formula & space group & case & functional & remark & result \\
\hline
α-MoO₃ & - & point defect Ge_O (site 1 of 3), with 8.33% germanium & rVV10 & doubtful & total magnetic moment per cell 0.248 μB; largest single-site spin moment (m_max) 0.082 μB \\
La2AgCu & - & (110) film, about 8 Å thick, with Li for the outermost Ag & DFT-PBEsol & - & density of states within about 0.2 eV of the Fermi energy 1.188 states/eV per atom \\
AsGa₆NP₄ & No. 146 & - & B3PW91 & - & calculated band-gap energy 1.58 eV \\
AsIn₆P₅ & No. 25 & point defect Ru_In (site 4 of 4), substitution level 1/12 & MS-PBEl & doubtful: the moment doesn't fit the electron count, so bands are partly filled on this k-mesh & total magnetic moment per cell 0.889 μB; largest single-site spin moment (m_max) 0.443 μB \\
D019 InTi₃ & - & point defect Bi_Ti, substitution level 1/18 & PET-OMAD-S (machine-learned potential) & - & ΔE_sub 0.56 eV \\
GaInO₃ II & - & point defect Re_Ga, substitution level 1/6 & PET-OMat-S (machine-learned potential) & - & ΔE_sub 4.20 eV \\
Pb₅S₄Se₂Sn & No. 6 & - & DFT (LDA) & - & calculated widest band gap in the vicinity of the Fermi level 0.321 eV; calculated energy separation between the highest filled and lowest empty states 0.321 eV \\
Pb₂Se₃Sn₂Te & No. 8 & - & r²SCAN+rVV10 & - & formation energy from the elements -0.48 eV per atom \\
NbSe₆Zr₂ & - & point defect Te_Se (next to 1 Nb and 2 Zr) in a sheet, substitution level 1/18 & HSEsol & - & E_vac − E_F 5.17 eV \\
LaSb₂Ti & No. 129 & - & DFT-r2SCAN & - & density of states within about 0.2 eV of the Fermi energy 0.722 states/eV per atom \\
Ir₉Sc₂Zr & No. 123 & - & DFT-r2SCAN & - & density of states within about 0.4 eV of the Fermi energy 0.844 states/eV per atom \\
HfInPd₂ & No. 123 & point defect In_Pd⁰, pure-element reservoirs, 32-atom supercell & DFT-r2SCAN & - & formation enthalpy 1.54 eV \\